Simulation summary

hydroxylated α-Al2O3(0001) surface with 15.3 bridging OH groups per nm², band of the bend of OH bonded to two Al (mixed with the wag of CH2 bonded to C and Ru; the 2nd highest in wavenumber of 3 such; one mode per cell) at the reacting site after the step Ru(dmbd)(CO)3 → Ru(dmbd)(CO)2* + CO (dmbd = 2,3-dimethylbutadiene), 1.4 nm² cell
functional: rev-vdW-DF2
remark: such values missed their lab check in r2SCAN+rVV10; the product may have lower forms
band position (harmonic approximation): 827 1/cm

SiO2(101) (α-cristobalite) terminated by 2.4 OH and 2.4 trimethylsilyloxy groups per nm², band of the bend of OH bonded to Si (mixed with the rock of CH3 bonded to Si; 2 modes per cell), 1.6 nm² cell
functional: r²SCAN+rVV10
remark: such values missed their lab check in r2SCAN+rVV10; one of several forms of this termination; less sure, as it couples to atoms that were held
harmonic vibrational frequency (intensity-weighted average): 844 1/cm

wurtzite GaN (P63mc, no. 186), Sc–Li defect pair (Sc_Ga–Li_Ga), charge -2, Cs symmetry, local vibrational mode: the highest of 9, mostly of atoms other than the defect's Li
functional: PBEsol at r²SCAN's lattice
remark: may lie within the host's longitudinal optical band
harmonic wavenumber ν̃: 739 1/cm

pristine bixbyite In2O3(111), band of the Hf-O stretch of O bonded to Hf and two In (one mode per cell) at the reacting site after the step HfCl4 → HfCl3* + Cl*, 1.8 nm² cell
functional: rev-vdW-DF2
remark: such values missed their lab check in r2SCAN+rVV10; the product may have lower forms
band position (harmonic approximation): 557 1/cm

(0001) face of 4H-SiC with each surface silicon capped by a single OH group, band of the Si-O stretch of OH bonded to Si (the higher in wavenumber of 2 such; one mode per cell) at the reacting site before the step O-H* + HfCl4 → O-HfCl3* + HCl, 1.0 nm² cell
functional: r²SCAN+rVV10
remark: an idealized termination
band position (harmonic approximation): 940 1/cm
ω_harm (D in place of H): 937 1/cm

amorphous InGaZnO4 surface carrying 6.9 × 10¹⁴ OH/cm², band of the O-H stretch of weakly hydrogen-bonded OH bonded to two Zn (one mode per cell) at the reacting site after the step O-H* + TiCl4 → O-TiCl3* + HCl, 1.2 nm² cell
functional: DFT-PBEsol
remark: such values missed their lab check in r2SCAN+rVV10; one small patch, and a learned potential made the glass; the product may have lower forms
band position (harmonic approximation): 3621 1/cm

CuAu-I ordered In0.5Ga0.5As, vacancy–Si defect pair (V_In–Si_Ga), In and Ga in alternate (001) planes (the real alloy is mostly random), charge 0, C1 symmetry, local vibrational mode: the highest of 3
functional: RPBE at r²SCAN's lattice
harmonic wavenumber for a supercell of 64 lattice sites with single-k-point sampling: 355 1/cm

bare Cu(100) surface, band of the Mo-O stretch of O bonded to two Cu and Mo (one mode per cell) at the reacting site after the step MoO2Cl2 → MoO2Cl* + Cl*, 1.0 nm² cell
functional: DFT-PBEsol
remark: such values missed their lab check in r2SCAN+rVV10; the product may have lower forms
band position (harmonic approximation): 739 1/cm

wurtzite BeO (P63mc), vacancy of Be next to interstitial H, charge 0, C1 symmetry, local vibrational mode: the only one, mainly a stretch of O-H
functional: HSE06 at r²SCAN's lattice
harmonic wavenumber ν̃: 3364 1/cm

bare Mo(110) surface, band of the antisymmetric C-H stretch of CH3 bonded to Mo and Si (2 modes per cell) at the reacting site before the step Cl* + SiMe3* → SiMe3Cl (earlier: SiMe3Cl dissociates at its bond to Cl), 1.1 nm² cell
functional: r²SCAN+rVV10
remark: such values missed their lab check in r2SCAN+rVV10
harmonic vibrational frequency (intensity-weighted average): 3103 1/cm
anharmonic wavenumber ν̃_anh (Morse approximation): 2972 1/cm
ω_harm (D in place of H): 2299 1/cm

rutile SnO2 (P42/mnm, no. 136), N–Ga defect pair (N_O–Ga_Sn), charge +4, C1 symmetry, further mode above the host's phonon bands: the 2nd highest of 2, largest on an O with 1 Ga and 2 Sn as neighbours
functional: DFT-r2SCAN
harmonic wavenumber ν̃: 797 1/cm

OH/H-terminated AlN(10-10) (one OH on each surface Al, one H on each surface N), band of the antisymmetric C-H stretch of CH3 bonded to N (the higher in wavenumber of 2 such; 5 modes per cell) at the reacting site after the step O-H* + Hf(NMe2)4 → O-Hf(NMe2)3* + HNMe2, 0.9 nm² cell
functional: rev-vdW-DF2
remark: the product may have lower forms
harmonic vibrational frequency (intensity-weighted average): 2974 1/cm

β-Si3N4(0001) with 6.0 NH2 and 6.0 NH per nm², band of the antisymmetric Si-N stretch of NH2 bonded to two Si (one mode per cell) at the reacting site after the step N-H* + MoCl5 → N-MoCl4* + HCl, 1.5 nm² cell
functional: rev-vdW-DF2
remark: such values missed their lab check in r2SCAN+rVV10; other bonds also changed, which the equation doesn't show; the product may have lower forms; less sure, as it couples to atoms that were held
band position (harmonic approximation): 701 1/cm

ordered Hf0.5Zr0.5O2 (Pc, no. 7), N-on-O substitution (N_O), polar orthorhombic phase, Hf and Zr in alternate (001) planes, charge +2, at a 3-fold site of O, C1 symmetry, local vibrational mode: the only one, mainly a stretch of O-N
functional: DFT-r2SCAN
remark: its lab check passed, but had no case like this
harmonic wavenumber ν̃: 965 1/cm
harmonic LVM frequency (defect nitrogen as ¹⁵N instead of ¹⁴N): 947 1/cm
harmonic frequency ω with an O atom 1.40 Å away from the defect's N labeled as ¹⁸O instead of ¹⁶O: 940 1/cm

zinc-blende InP (F-43m), C on P's site next to O on P's site, charge 0, Cs symmetry, local vibrational mode: the 3rd highest of 6, mainly a stretch of In-C
functional: DFT-r2SCAN
remark: the structure may be metastable in r2SCAN
harmonic wavenumber ν̃: 481 1/cm
harmonic wavenumber for a supercell of 64 lattice sites with single-k-point sampling: 477 1/cm
harmonic wavenumber ν̃ with the defect's carbon-12 atom replaced by carbon-13: 464 1/cm

cubic diamond (C), H–Sn defect pair (H_i–Sn_C), charge +1, nearly C3v symmetry, local vibrational mode: the highest of 2, mainly a stretch of C-H
functional: DFT-r2SCAN
harmonic wavenumber ν̃: 3325 1/cm
harmonic wavenumber with deuterium substituted for the hydrogen atom of the defect: 2438 1/cm
harmonic frequency with ¹³C replacing one ¹²C atom 1.03 Å from the defect's H: 3316 1/cm